Calculated properties

[AM05] Zr3PdPt3As4 [Cm] (remark: doubtful: it includes the strain energy of another functional's geometry): Zr₃Pt₄As₄–Zr₃Pd₄As₄ mixing energy (I4̄2m endmembers as reference) = -1.528 meV atom⁻¹